InGaZnO4 in a low-density amorphous state at 4.75 g/cm³, In atom (bonded to 4 O at 2.03 to 2.08 Å), defect-free, quenched sample 6
functional: r2SCAN with semicore states
remark: such values missed their lab check, which had only other elements; a learned potential made the glass; the sign means little, as η is near 1
indium-115 quadrupolar coupling C_Q: -108 MHz